DFT results

A (100) slab of ordered Ga₀.₄Al₀.₆N (space group C2/m) (9.8 Å thin film) was studied in TASK, where its conduction band minimum below the vacuum level equals 1.30 eV.

A two-dimensional (2D) nanosheet of NpSeO₅ (space group P2₁/m) (2-layer-thick film) was studied in r2SCAN+D3(BJ), where its ionisation energy equals 6.58 eV.

A (112̄0) slab of Fe₃Co₂Ni₂ (space group R3m) (6.2 Å thin film) was studied in DFT (PBEsol), where its WF equals 4.37 eV.

Within mBEEF, Na substituting for As in Cu3AsS4 (space group P-43m) (1 in 4) is found to have a DOS near E_F (about ±0.4 eV) of 0.504 states/eV per atom.

Within rSCAN, a (101) slab of Ga₂Te₅ (digallium pentatelluride) (space group I4/m) (15.4 Å thin film) is found to have an ionisation energy of 5.44 eV.

Within r2SCAN-L, a substitutional Cu impurity at the Si site in D88 pentatitanium trisilicide (16.7% Cu-doped) is found to have a DOS near E_F (about ±0.4 eV) of 0.821 states/eV per atom.

Cd2SSe (space group Pm) was studied in HSE06 hybrid DFT, where its computed largest gap near E_F equals 1.664 eV and its computed energy gap between occupied and unoccupied states equals 1.664 eV.

A thin (100)-oriented layer of Mn₃Ga₂Al₂ (thickness ≈ 8 Å, indices referred to the ordered cell, Tl substituted for the outermost Al) was studied in PBEsol+DMFT, where its largest lasting magnetic moment of any d shell in the paramagnetic regime equals 3.285 Bohr magnetons and its instantaneous d-shell moment (maximum over sites) equals 3.470 Bohr magnetons.

MgRhSb (space group F-43m) was studied in DFT (PBEsol), where its single-crystal elastic constant C44 equals 38.22 GPa, its Voigt-Reuss-Hill Poisson ratio ν_VRH equals 0.344, its isotropic aggregate V_P equals 4.726 km/s, its v_t (polycrystal) equals 2.306 km/s and its θ_D from elastic constants equals 285.8 K.

Within DFT (PBEsol), a (101̄0) slab of Cr₂Al (space group P3̄m1) (14.1 Å thin film) is found to have a WF of 4.00 eV.

A (001) slab of Pt₂Ni (space group I4/mmm) (11.0 Å thin film) was studied in HSEsol, where its total magnetic moment per atom equals 0.58 Bohr magnetons per atom.

Within HSE06 hybrid DFT, a (001) slab of LaNi₄In₆ (space group I4̄2m) (4.7 Å thin film) is found to have a DOS near E_F (about ±0.2 eV) of 0.354 states/eV per atom.

Within DFT (PBEsol), a substitutional Se impurity at the Cl site in NaO₂Cl (space group C2/c) (substitution level 1/6) is found to have a net spin magnetization integrated over the cell of 1 Bohr magnetons and a max. atomic spin moment m_s of 0.164 Bohr magnetons.

Within DD-r2SCANH, a substitutional N impurity at the O site (site 4 of 4) in YScTa₂O₈ (space group C2) (substitution level 1/16) is found to have a computed energy gap between occupied and unoccupied states of 3.112 eV, a net spin magnetization integrated over the cell of 1 Bohr magnetons and a max. atomic spin moment m_s of 0.561 Bohr magnetons.

ScAuAg (space group P4/nmm) was studied in r2SCAN+SOC, where its volume equals 18.4 Å³/atom.

Within SevenNet-0 (machine-learned potential), Ni₄In₆BiSb (space group Amm2) is found to have a compression modulus of 78 GPa.

Within r2SCAN meta-GGA, Nb₂RhAl₃ (space group P6₃/mmc) is found to have a DOS near E_F (about ±0.4 eV) of 0.566 states/eV per atom.

Within PET-MAD-S 1.6 (machine-learned potential), MgCd₂S₂Te (space group P3m1) is found to have a lowest zone-center optical phonon frequency (negative if imaginary) of 34.37 cm^-1.

Within rev-vdW-DF2, ordered GeS₀.₅Se₀.₅ (space group P2₁/c) is found to have a ΔE_f of -0.32 eV per atom.

Within SevenNet-l3i5 (machine-learned potential), Cs₃AlGa₂Bi₃H₃ (space group R3) is found to have a compression modulus of 11 GPa.

Within rVV10, a substitutional Br impurity at the O site in alpha-tin monoxide (substitution level 1/16) is found to have a substitution energy E_sub of 3.63 eV.

Within HSE06 hybrid DFT, SnPb₅SeTeS₄ (space group Pm) is found to have a mass per unit volume of 7.184 g/cc, a mean nearest-neighbour distance of 2.869 angstrom, a cell parameter a of 7.618 angstrom, a unit cell dimension b of 4.272 angstrom, a c-axis lattice parameter of 10.58 angstrom and a conventional unit-cell parameter β of 91.09 deg.

Within HSE12, a (100) slab of Cs₂NbSeCl₅ (space group I4mm) (3.6 Å thin film) is found to have a conduction band minimum below the vacuum level of 3.68 eV.

BaTiAsPO₈ (space group P3) was studied in SevenNet-l3i5 (machine-learned potential), where its v_t (polycrystal) equals 2.616 km/s and its θ_D from elastic constants equals 352.7 K.

Within r2SCAN meta-GGA, a neutral Ga vacancy (site 1 of 2) in CaYAu2Ga4 (space group Amm2) (32-atom cell) is found to have a DOS near E_F (about ±0.4 eV) of 0.313 states/eV per atom.

Neutral antisite Mn on the Po sublattice in Ba₂PoMnO₆ (space group Fm3̄m) (40-atom supercell, elemental reference states) was studied in DFT (PBEsol) (remark: not the ground state), where its energy of formation equals -0.72 eV.

A two-dimensional (2D) nanosheet of MgGe₂I₆ (space group C2/m) (1 layer thick) was studied in rVV10, where its computed energy band gap equals 2.33 eV.

Neutral antisite Ni on the Sc sublattice (6-fold site) in Sc₃Ni₄P₄ (space group C2/m) (33-atom supercell, elemental reference states) was studied in HSE06 hybrid DFT (remark: doubtful: it includes the strain energy of another functional's geometry), where its energy of formation equals 3.75 eV.

A (110) slab of WMo₂Co₂ (space group I4mm) (8.8 Å thin film) was studied in HSE12, where its computed energy band gap equals 0.00 eV.

A (100) slab of CsTl₄I₅ (space group Immm) (9.9 Å thin film) was studied in r2SCAN meta-GGA, where its surface energy γ equals 0.13 J/m².

Ge substituting for Ga in Zn2Ga (space group I4/mmm) (1 in 9) was studied in WC (remark: doubtful: the cells may differ in a second way, such as a distortion that only some of them made, so their differences needn't come from the stated change), where its DOS near E_F (about ±0.4 eV) equals 0.255 states/eV per atom.

A (010) slab of FeNi₅ (space group Cmmm) (20.8 Å thin film) was studied in HSEsol, where its computed energy band gap equals 0.00 eV.